First-principles data

Formula	Space group	System	Functional	Remark	Result
β-silicon carbide	-	Si-site Fe, total spin moment of 4 μB in the 0 charge state and 5 μB in the -1 charge state	r2SCAN meta-GGA	such values missed their lab check	Franck–Condon energy EFC in final charge state 0, from the ground-state geometry of initial charge state -1 0.26 eV; Huang-Rhys parameter for charge state 0, from the relaxed geometry of charge state -1 4.0; effective mode energy in charge state 0, one-dimensional 0/-1 configuration coordinate 55 meV; Franck–Condon energy EFC in final charge state -1, from the ground-state geometry of initial charge state 0 0.30 eV; Huang-Rhys parameter for charge state -1, from the relaxed geometry of charge state 0 4.3; effective mode energy in charge state -1, one-dimensional 0/-1 configuration coordinate 60 meV
rutile titanium dioxide	P42/mnm	Ti-site Cu, total spin moment of 2 μB in the -1 charge state and 1 μB in the -2 charge state	HSE06 hybrid DFT	depends on the cell's size; such values missed their lab check	Franck–Condon energy EFC in final charge state -1, from the ground-state geometry of initial charge state -2 0.84 eV; Huang-Rhys parameter for charge state -1, from the relaxed geometry of charge state -2 32; effective mode energy in charge state -1, one-dimensional -1/-2 configuration coordinate 20 meV; Franck–Condon energy EFC in final charge state -2, from the ground-state geometry of initial charge state -1 0.84 eV; Huang-Rhys parameter for charge state -2, from the relaxed geometry of charge state -1 31; effective mode energy in charge state -2, one-dimensional -1/-2 configuration coordinate 21 meV
hexagonal La2O3	P-3m1	Co on La's site, net spin 5 μB at charge +1 and 4 μB at charge 0	HISS	such values missed their lab check	Franck–Condon energy EFC in final charge state +1, from the ground-state geometry of initial charge state 0 1.14 eV; Huang-Rhys parameter for charge state +1, from the relaxed geometry of charge state 0 28; effective mode energy in charge state +1, one-dimensional +1/0 configuration coordinate 35 meV; Franck–Condon energy EFC in final charge state 0, from the ground-state geometry of initial charge state +1 1.20 eV; Huang-Rhys parameter for charge state 0, from the relaxed geometry of charge state +1 31; effective mode energy in charge state 0, one-dimensional +1/0 configuration coordinate 34 meV
diamond cubic silicon	Fd-3m	Sb–Si complex (Sb_Si–Si_i), total spin moment of 1 μB in the 0 charge state and 0 μB in the -1 charge state	HSE06 hybrid DFT	it has rearranged away from the named sites; such values missed their lab check	Franck–Condon energy EFC in final charge state 0, from the ground-state geometry of initial charge state -1 0.04 eV; Huang-Rhys parameter for charge state 0, from the relaxed geometry of charge state -1 2.1; effective mode energy in charge state 0, one-dimensional 0/-1 configuration coordinate 19 meV; Franck–Condon energy EFC in final charge state -1, from the ground-state geometry of initial charge state 0 0.04 eV; Huang-Rhys parameter for charge state -1, from the relaxed geometry of charge state 0 2.1; effective mode energy in charge state -1, one-dimensional 0/-1 configuration coordinate 19 meV
C	Fd-3m	Ag on C's site, net spin 2 μB at charge -1 and 1 μB at charge -2	DD-r²SCAN	the spin is unsure; such values missed their lab check	Franck–Condon energy EFC in final charge state -1, from the ground-state geometry of initial charge state -2 0.12 eV; Huang-Rhys parameter for charge state -1, from the relaxed geometry of charge state -2 3.2; effective mode energy in charge state -1, one-dimensional -1/-2 configuration coordinate 38 meV; Franck–Condon energy EFC in final charge state -2, from the ground-state geometry of initial charge state -1 0.12 eV; Huang-Rhys parameter for charge state -2, from the relaxed geometry of charge state -1 3.0; effective mode energy in charge state -2, one-dimensional -1/-2 configuration coordinate 40 meV
cubic gallium phosphide	-	Ga-site Pd, total spin moment of 3 μB in the 0 charge state and 2 μB in the -1 charge state	r2SCAN meta-GGA	the spin is unsure; such values missed their lab check	Franck–Condon energy EFC in final charge state 0, from the ground-state geometry of initial charge state -1 0.17 eV; Huang-Rhys parameter for charge state 0, from the relaxed geometry of charge state -1 10; effective mode energy in charge state 0, one-dimensional 0/-1 configuration coordinate 15 meV; Franck–Condon energy EFC in final charge state -1, from the ground-state geometry of initial charge state 0 0.16 eV; Huang-Rhys parameter for charge state -1, from the relaxed geometry of charge state 0 9.7; effective mode energy in charge state -1, one-dimensional 0/-1 configuration coordinate 15 meV
zircon-type ZrSiO4	-	vacancy on the Si sublattice, μ_tot(q = -2) = 0 μB, μ_tot(q = -3) = 1 μB, q = -2 in a metastable atomic configuration	HISS	one charge is never the lowest (negative U); a lower electronic state was found; such values missed their lab check	Franck–Condon energy EFC in final charge state -2, from the ground-state geometry of initial charge state -3 3.05 eV; Franck–Condon energy EFC in final charge state -3, from the ground-state geometry of initial charge state -2 4.99 eV
2H-aluminum nitride	-	Be–vacancy complex (Be_Al–V_N), total spin moment of 0 μB in the +2 charge state and 1 μB in the +1 charge state	DD-r²SCAN	such values missed their lab check	Franck–Condon energy EFC in final charge state +2, from the ground-state geometry of initial charge state +1 1.34 eV; Huang-Rhys parameter for charge state +2, from the relaxed geometry of charge state +1 35; effective mode energy in charge state +2, one-dimensional +2/+1 configuration coordinate 34 meV; Franck–Condon energy EFC in final charge state +1, from the ground-state geometry of initial charge state +2 1.36 eV; Huang-Rhys parameter for charge state +1, from the relaxed geometry of charge state +2 34; effective mode energy in charge state +1, one-dimensional +2/+1 configuration coordinate 36 meV
quartz-type germanium dioxide	-	Ge-site Mg, spin moment 4 μB at q = +2, 3 μB at q = +1, metastable structure at q = +2 and +1	HISS	the same atoms are lower as another defect; such values missed their lab check	Franck–Condon energy EFC in final charge state +2, from the ground-state geometry of initial charge state +1 1.33 eV; Huang-Rhys parameter for charge state +2, from the relaxed geometry of charge state +1 42; effective mode energy in charge state +2, one-dimensional +2/+1 configuration coordinate 27 meV; Franck–Condon energy EFC in final charge state +1, from the ground-state geometry of initial charge state +2 1.38 eV; Huang-Rhys parameter for charge state +1, from the relaxed geometry of charge state +2 37; effective mode energy in charge state +1, one-dimensional +2/+1 configuration coordinate 33 meV
diamond-cubic Ge	Fd-3m	Nb on Ge's site	r²SCAN with HSE06 band edges	an unsure finite-size correction; unreliable, as a larger cell changes the relaxation energy greatly; this method missed its lab check on levels	lattice relaxation energy for electron capture by the 0 charge state 0.16 eV; mean phonon energy of the q → q − 1 electron-capture transition with q = 0 22 meV
monoclinic hafnium oxide	-	S–H complex (S_O–H_i), O site type: 3 × Hf at mean 2.08 Å, spin polarization 0 μB at q = +3 and 1 μB at q = +2	HSE06 hybrid DFT	it has rearranged away from the named sites; one charge is never the lowest (negative U); such values missed their lab check	Franck–Condon energy EFC in final charge state +3, from the ground-state geometry of initial charge state +2 2.44 eV; Huang-Rhys parameter for charge state +3, from the relaxed geometry of charge state +2 42; effective mode energy in charge state +3, one-dimensional +3/+2 configuration coordinate 56 meV; Franck–Condon energy EFC in final charge state +2, from the ground-state geometry of initial charge state +3 2.28 eV; Huang-Rhys parameter for charge state +2, from the relaxed geometry of charge state +3 72; effective mode energy in charge state +2, one-dimensional +3/+2 configuration coordinate 29 meV
m-zirconia	-	Zr-site Ir, total spin moment of 1 μB in the -2 charge state and 0 μB in the -3 charge state	DD-r²SCAN	one charge is never the lowest (negative U); such values missed their lab check	Franck–Condon energy EFC in final charge state -2, from the ground-state geometry of initial charge state -3 0.89 eV; Huang-Rhys parameter for charge state -2, from the relaxed geometry of charge state -3 27; effective mode energy in charge state -2, one-dimensional -2/-3 configuration coordinate 26 meV; Franck–Condon energy EFC in final charge state -3, from the ground-state geometry of initial charge state -2 0.97 eV; Huang-Rhys parameter for charge state -3, from the relaxed geometry of charge state -2 26; effective mode energy in charge state -3, one-dimensional -2/-3 configuration coordinate 31 meV
cubic zinc selenide	-	vacancy on the Zn sublattice, total spin moment of 1 μB in the +1 charge state and 0 μB in the 0 charge state	HISS	the same atoms are lower as another defect; from an extrapolated curve; such values missed their lab check	Franck–Condon energy EFC in final charge state +1, from the ground-state geometry of initial charge state 0 0.34 eV; Huang-Rhys parameter for charge state +1, from the relaxed geometry of charge state 0 25
bixbyite In2O3	Ia-3	Mo on In's site next to a vacancy of In, on the In site with 6 O neighbours at a mean 2.19 Å and the In site with 6 O neighbours at a mean 2.19 Å, net spin 0 μB at charge +2 and 1 μB at charge +1, in a metastable form at charge +1	HSE06 hybrid DFT	one charge is never the lowest (negative U); such values missed their lab check	Franck–Condon energy EFC in final charge state +2, from the ground-state geometry of initial charge state +1 1.02 eV; Huang-Rhys parameter for charge state +2, from the relaxed geometry of charge state +1 27; effective mode energy in charge state +2, one-dimensional +2/+1 configuration coordinate 34 meV; effective mode energy in charge state +1, one-dimensional +2/+1 configuration coordinate 33 meV
zinc-blende aluminum arsenide	-	antisite Al on the As sublattice, total spin moment of 0 μB in the +4 charge state and 1 μB in the +3 charge state	HSE06 hybrid DFT	one charge is never the lowest (negative U); such values missed their lab check	Franck–Condon energy EFC in final charge state +4, from the ground-state geometry of initial charge state +3 0.51 eV; Huang-Rhys parameter for charge state +4, from the relaxed geometry of charge state +3 26; effective mode energy in charge state +4, one-dimensional +4/+3 configuration coordinate 19 meV; Franck–Condon energy EFC in final charge state +3, from the ground-state geometry of initial charge state +4 0.48 eV; Huang-Rhys parameter for charge state +3, from the relaxed geometry of charge state +4 27; effective mode energy in charge state +3, one-dimensional +4/+3 configuration coordinate 17 meV
β-gallium oxide	C2/m	Ga-site K, Ga site type: 6 × O at mean 2.00 Å, spin polarization 0 μB at q = 0 and 1 μB at q = -1	HSE06 hybrid DFT	a lower electronic state was found; one charge is never the lowest (negative U); such values missed their lab check	Franck–Condon energy EFC in final charge state 0, from the ground-state geometry of initial charge state -1 2.57 eV; Huang-Rhys parameter for charge state 0, from the relaxed geometry of charge state -1 34; effective mode energy in charge state 0, one-dimensional 0/-1 configuration coordinate 75 meV; effective mode energy in charge state -1, one-dimensional 0/-1 configuration coordinate 33 meV
calcium fluoride	Fm-3m	vacancy on the F sublattice, total spin moment of 1 μB in the 0 charge state and 0 μB in the -1 charge state	r2SCAN meta-GGA	such values missed their lab check	Franck–Condon energy EFC in final charge state 0, from the ground-state geometry of initial charge state -1 1.19 eV; Huang-Rhys parameter for charge state 0, from the relaxed geometry of charge state -1 27; effective mode energy in charge state 0, one-dimensional 0/-1 configuration coordinate 36 meV; Franck–Condon energy EFC in final charge state -1, from the ground-state geometry of initial charge state 0 1.07 eV; Huang-Rhys parameter for charge state -1, from the relaxed geometry of charge state 0 24; effective mode energy in charge state -1, one-dimensional 0/-1 configuration coordinate 35 meV
rhombohedral perovskite lanthanum aluminate	-	Al-site Bi, total spin moment of 0 μB in the +2 charge state and 1 μB in the +1 charge state	HISS	one charge is never the lowest (negative U); such values missed their lab check	Franck–Condon energy EFC in final charge state +2, from the ground-state geometry of initial charge state +1 1.44 eV; Huang-Rhys parameter for charge state +2, from the relaxed geometry of charge state +1 21; effective mode energy in charge state +2, one-dimensional +2/+1 configuration coordinate 66 meV; Franck–Condon energy EFC in final charge state +1, from the ground-state geometry of initial charge state +2 1.58 eV; Huang-Rhys parameter for charge state +1, from the relaxed geometry of charge state +2 24; effective mode energy in charge state +1, one-dimensional +2/+1 configuration coordinate 65 meV
sapphire (alumina)	-	Al-site As, μ_tot(q = -3) = 1 μB, μ_tot(q = -4) = 0 μB, q = -4 in a metastable atomic configuration	HSE06 hybrid DFT	one charge is never the lowest (negative U); an unsure charge correction; such values missed their lab check	Franck–Condon energy EFC in final charge state -3, from the ground-state geometry of initial charge state -4 1.77 eV; Huang-Rhys parameter for charge state -3, from the relaxed geometry of charge state -4 43; effective mode energy in charge state -3, one-dimensional -3/-4 configuration coordinate 35 meV; Franck–Condon energy EFC in final charge state -4, from the ground-state geometry of initial charge state -3 1.83 eV; Huang-Rhys parameter for charge state -4, from the relaxed geometry of charge state -3 40; effective mode energy in charge state -4, one-dimensional -3/-4 configuration coordinate 39 meV
HZO	Pc	Y–H complex (Y_Zr–H_i), μ_tot(q = -1) = 1 μB, μ_tot(q = -2) = 0 μB, q = -2 in a metastable atomic configuration	HSE06 hybrid DFT	one charge is never the lowest (negative U); such values missed their lab check	Franck–Condon energy EFC in final charge state -1, from the ground-state geometry of initial charge state -2 2.15 eV
zinc-blende CdTe	F-43m	vacancy of Cd, net spin 0 μB at charge 0 and 1 μB at charge -1	r2SCAN meta-GGA	the spin is unsure; one charge is never the lowest (negative U); such values missed their lab check	Franck–Condon energy EFC in final charge state -1, from the ground-state geometry of initial charge state 0 1.54 eV
Al1 Ga1 Sb2	P-4m2	Al-site Rh, alloy with ordered site occupancies	DD-RSH-CAM	a lower state may be missing; unreliable, as a larger cell changes the relaxation energy greatly	lattice relaxation energy for electron capture by the +1 charge state 0.27 eV; mean phonon energy of the q → q − 1 electron-capture transition with q = +1 13 meV
wurtzite zinc oxide	P63mc	Zn-site Ru, μ_tot(q = +2) = 0 μB, μ_tot(q = +1) = 1 μB, q = +1 in a metastable atomic configuration	HISS	a lower electronic state was found; such values missed their lab check	Franck–Condon energy EFC in final charge state +2, from the ground-state geometry of initial charge state +1 1.26 eV; Huang-Rhys parameter for charge state +2, from the relaxed geometry of charge state +1 29; effective mode energy in charge state +2, one-dimensional +2/+1 configuration coordinate 41 meV; Franck–Condon energy EFC in final charge state +1, from the ground-state geometry of initial charge state +2 1.33 eV; Huang-Rhys parameter for charge state +1, from the relaxed geometry of charge state +2 32; effective mode energy in charge state +1, one-dimensional +2/+1 configuration coordinate 39 meV
α-quartz silica	P3221	Zr–H complex (Zr_Si–H_i), μ_tot(q = 0) = 1 μB, μ_tot(q = -1) = 0 μB, q = -1 in a metastable atomic configuration	HISS	one charge is never the lowest (negative U); such values missed their lab check	Franck–Condon energy EFC in final charge state 0, from the ground-state geometry of initial charge state -1 3.25 eV; Franck–Condon energy EFC in final charge state -1, from the ground-state geometry of initial charge state 0 3.05 eV
zinc-blende gallium arsenide	F-43m	Cu–H complex (Cu_Ga–H_i), total spin moment of 1 μB in the 0 charge state and 0 μB in the -1 charge state	r2SCAN meta-GGA	depends on the cell's size; such values missed their lab check	Franck–Condon energy EFC in final charge state 0, from the ground-state geometry of initial charge state -1 0.05 eV; Huang-Rhys parameter for charge state 0, from the relaxed geometry of charge state -1 3.2; effective mode energy in charge state 0, one-dimensional 0/-1 configuration coordinate 13 meV; Franck–Condon energy EFC in final charge state -1, from the ground-state geometry of initial charge state 0 0.06 eV; Huang-Rhys parameter for charge state -1, from the relaxed geometry of charge state 0 3.5; effective mode energy in charge state -1, one-dimensional 0/-1 configuration coordinate 14 meV
cubic indium phosphide	F-43m	In-site Rh	DD-RSH-CAM	a charge may not be stable; unreliable, as a larger cell changes the relaxation energy greatly	lattice relaxation energy for electron capture by the +1 charge state 0.29 eV
B1 magnesium oxide	-	O-site C, μ_tot(q = +3) = 1 μB, μ_tot(q = +2) = 2 μB, q = +2 in a metastable atomic configuration	HISS	it has rearranged away from the named sites; one charge is never the lowest (negative U); such values missed their lab check	Franck–Condon energy EFC in final charge state +3, from the ground-state geometry of initial charge state +2 1.69 eV; Huang-Rhys parameter for charge state +3, from the relaxed geometry of charge state +2 42; effective mode energy in charge state +3, one-dimensional +3/+2 configuration coordinate 34 meV; Franck–Condon energy EFC in final charge state +2, from the ground-state geometry of initial charge state +3 1.72 eV; Huang-Rhys parameter for charge state +2, from the relaxed geometry of charge state +3 39; effective mode energy in charge state +2, one-dimensional +3/+2 configuration coordinate 38 meV
rutile tin dioxide	P42/mnm	Sn-site Co, total spin moment of 2 μB in the +1 charge state and 1 μB in the 0 charge state	HSE06 hybrid DFT	the spin is unsure; such values missed their lab check	Franck–Condon energy EFC in final charge state +1, from the ground-state geometry of initial charge state 0 0.54 eV; Huang-Rhys parameter for charge state +1, from the relaxed geometry of charge state 0 11; effective mode energy in charge state +1, one-dimensional +1/0 configuration coordinate 35 meV; Franck–Condon energy EFC in final charge state 0, from the ground-state geometry of initial charge state +1 0.57 eV; Huang-Rhys parameter for charge state 0, from the relaxed geometry of charge state +1 11; effective mode energy in charge state 0, one-dimensional +1/0 configuration coordinate 37 meV